{"compound": "CdZn₅S₄Te₂", "space_group": "Cm", "method": "PBEsol", "calculated lowest direct bandgap [eV]": 0.783}
{"compound": "CaSb₂O₆ (calcium metaantimonate)", "space_group": "C2/m", "method": "HSE06", "calculated lowest direct bandgap [eV]": 3.896}
{"compound": "BeCdZn₂S₄", "space_group": "R3m", "system": "-1.5% biaxial strain in the (0001) plane", "method": "HSE06", "calculated lowest direct bandgap [eV]": 2.766}
{"compound": "CuBi2ReO6", "space_group": "C2/m", "method": "HISS", "calculated lowest direct bandgap [eV]": 2.591}
{"compound": "ordered Hg₀.₂₅Zn₀.₇₅S", "space_group": "P4̄3m", "method": "DD-r2SCANH", "calculated lowest direct bandgap [eV]": 2.758}
{"compound": "PbGeSe₂", "space_group": "P4/nmm", "method": "r2SCAN", "calculated lowest direct bandgap [eV]": 0.495}
{"compound": "InGaPSb", "space_group": "Pmm2", "method": "SCAN0", "calculated lowest direct bandgap [eV]": 1.386}
{"compound": "TiSn3S6Se2", "space_group": "R-3m", "method": "LC-ωPBE+SOC", "calculated lowest direct bandgap [eV]": 5.595}
{"compound": "MgLu₂GeO₆", "space_group": "R3", "system": "+2.4% biaxial strain in the (0001) plane", "method": "revPBE0", "calculated lowest direct bandgap [eV]": 6.358}
{"compound": "SnPb₄S₂Te₃", "space_group": "Cm", "method": "PBEsol", "calculated lowest direct bandgap [eV]": 0.305}
{"compound": "BaMg2As2", "space_group": "I4/mmm", "system": "on the lattice of BaMg2P2", "method": "HSE06", "calculated lowest direct bandgap [eV]": 1.603}
{"compound": "Ge₅SSe₂Te₂", "space_group": "R3m", "method": "B3PW91", "calculated lowest direct bandgap [eV]": 1.366}
{"compound": "COTe", "space_group": "R3m", "method": "HSE06+D3", "calculated lowest direct bandgap [eV]": 4.148}
{"compound": "AlB4N5", "space_group": "I-4m2", "system": "at 5 GPa", "method": "r2SCAN", "calculated lowest direct bandgap [eV]": 4.294}
{"compound": "AuNO₂F₆", "space_group": "P2/m", "system": "at 1.5 GPa", "method": "PBEsol+D3(BJ)", "calculated lowest direct bandgap [eV]": 1.530}
{"compound": "Mg3HgTe4", "space_group": "Pm", "system": "on the lattice of Cd3HgTe4", "method": "HSE06", "calculated lowest direct bandgap [eV]": 1.761}
{"compound": "Mg₂ZnO₃", "space_group": "Cc", "system": "+2.4% biaxial strain in the (001) plane, other dimensions held", "method": "r2SCAN", "calculated lowest direct bandgap [eV]": 2.797}
{"compound": "Sr₂TaNO₃", "space_group": "Cmcm", "system": "-1.2% biaxial strain in the (010) plane", "method": "PBEsol", "calculated lowest direct bandgap [eV]": 0.920}
{"compound": "BiBr3", "space_group": "C2/m", "method": "evGW0@r2SCAN", "calculated lowest direct bandgap [eV]": 4.208}
{"compound": "ordered Mg₀.₄Cd₀.₆Se", "space_group": "R3̄m", "system": "+3.6% shear strain between [1-100] and [11-20]", "method": "PBEsol", "remark": "doubtful: the gap is so narrow that the bands may be crossed or inverted", "calculated lowest direct bandgap [eV]": 0.533}
{"compound": "ScGaN2", "space_group": "P2/m", "system": "-1.2% biaxial strain in the (100) plane", "method": "HSE06", "calculated lowest direct bandgap [eV]": 2.529, "E_strained − E_unstrained [meV/atom]": 4.592, "average in-plane normal stress (+ tensile, − compressive) [GPa]": -6.032}
{"compound": "In₃Al₂As₄Sb", "space_group": "R3m", "system": "on the lattice of Ga3Al2As4Sb", "method": "HSE03", "calculated lowest direct bandgap [eV]": 0.531}
{"compound": "Na2SiS3", "space_group": "Cmc21", "method": "r2SCAN+D3(BJ)-ATM", "calculated lowest direct bandgap [eV]": 3.662}
{"compound": "CsBr3", "space_group": "P-1", "method": "B1WC", "calculated lowest direct bandgap [eV]": 2.762}